Computed values

Within LDA, the (11-20) surface of Zn2SeTe (space group R3m) (8.4 Å film) is found to have an ionization energy of 5.45 eV.